We ran r²SCAN on TaHf4N4 (space group I4/m) and found that its calculated band gap is 0.0 eV. When Mo2La5O12 (space group C2/m) is calculated with r²SCAN, the elongation of the equilibrium shape is 1.29, the flatness of the equilibrium shape is 1.225, the share of the equilibrium shape on its main form of face is 56 %, the mean surface energy of the equilibrium shape is 0.90 J/m², the formation energy of a 5 nm particle is -3.146 eV per atom and the sphericity of the equilibrium shape is 0.88. When CaK2Br4 (space group Pbam) is calculated with HSE, the calculated band gap is 5.6 eV. When SnLa3Si (space group I4/mcm) is calculated with r2SCAN+rVV10, the density is 6.21 g/cm³, the energy above competing phases is 51 meV/atom, the cohesive energy is 4.96 eV/atom and the states at Fermi level is 0.64 per eV per atom. We ran r²SCAN on the (210) Bi2Pm surface (space group Pnma) and found that its work function is 4.0 eV. When V3K2O8 (space group P4bm) is calculated with r2SCAN+U, the shear modulus is 19 GPa and the Young's modulus is 50 GPa. We ran GGA-PBEsol on VNb2C2 (space group C2/m) and found that its bulk modulus is 240 GPa. We ran r²SCAN on PtSi2 (space group Fm-3m) and found that its shear modulus is 22 GPa and its Young's modulus is 64 GPa. We ran GGA-PBEsol on the (100) La3Si surface (space group P4_2/n) and found that its work function is 2.8 eV. When Th2HTe3 (space group Pnma) is calculated with r²SCAN, the shear modulus is 35 GPa and the Young's modulus is 91 GPa. When Sn2Mg2As3P (space group C2) is calculated with r2SCAN+rVV10, the bulk modulus is 57 GPa. When SnMg3Cs2P4 (space group P-3m1) is calculated with HSE, the calculated band gap is 1.3 eV.